Within r²SCAN, hR24-tungsten triboride in R-3m is found to have a shear modulus μ of 254 GPa and a Young's modulus of elasticity of 595 GPa.
Within r²SCAN, a (10-10)-oriented surface of Ti2HgN in P63/mmc is found to have a work function Φ of 4.01 eV.
Within r2SCAN+rVV10, Bi2AlSe2BrCl4 in P-1 is found to have a shear modulus μ of 13 GPa and a Young's modulus of elasticity of 33 GPa.
Within PBEsol, ScW2Al4 in I4/mmm is found to have a shear modulus μ of 96 GPa and a Young's modulus of elasticity of 239 GPa.
Within linear response in r2SCAN, NaBa2O in Cmme is found to have a r2SCAN electron-phonon coupling constant λ including any spin-orbit correction of 0.14.
Experiment gives CaMoO4 (I41/a) a thermal conductivity of 0.04 W/(cm K) (scheelite, single crystal). Within Boltzmann equation in r2SCAN, powellite (calcium molybdenum oxide) is found to have a r2SCAN BTE coherent share of κ_lat at room temperature of 10.85 %, a max-to-min anisotropy ratio of the phonon thermal conductivity at room temperature from r²SCAN BTE calculations of 1.09, a κ_lat along the lowest-conductivity axis (T = 300 K, BTE, r²SCAN) of 3.31 W/(m·K), a ⟨Γ/ω⟩ (phonon BTE, r2SCAN, 300 K) of 2.42 % and an average lattice thermal conductivity at room temperature (r2SCAN) of 3.5 W/(m·K).
Within derived from AMSET without the carriers' screening of phonons (r2SCAN's bands fitted to HSE06's, with spin-orbit coupling), and from the phonons' Boltzmann equation (r2SCAN), GeSiS4 in I-4 is found to have an n-type zT_max at 600 K with κ_lat extrapolated from 300 K of 0.0477.
MgHg2Te3 in Imm2 (temperature: 600, bands: hse06, carriers: electrons, doping: 19) was studied in AMSET without the carriers' screening of phonons (r2SCAN's bands fitted to HSE06's, with spin-orbit coupling), where its electron mobility at 600 K (AMSET) equals 257 cm²/(V s), its AMSET electron mobility along the second-best axis at 600 K equals 238 cm²/(V s), its fraction of electron scattering due to polar phonons in the pure crystal at 600 K equals 97 %, its Fröhlich scattering rate for electrons in the pristine material at 600 K equals 72.6 per ps, its AMSET-calculated mobility at 600 K for an electron concentration of 10¹⁹ cm⁻³ equals 180 cm²/(V s) and its AMSET n-type conductivity at 600 K for n = 10¹⁹ cm⁻³ equals 288 S/cm.
Within HSE06, on the structure from r2SCAN+U, ZnV2O4 in I41/a is found to have an ion-clamped dielectric constant of 4.55.
La2SbO in P4/nmm was studied in r²SCAN, where its magnetization M equals 0.00 μB per atom.
The (11-1) surface of Ag2Ga2SeS3 in C2 was studied in r²SCAN, where its surface energy equals 0.43 J/m2.
Ti7Al6 in I4/mmm was studied in r²SCAN, where its magnetization M equals 0.00 μB per atom.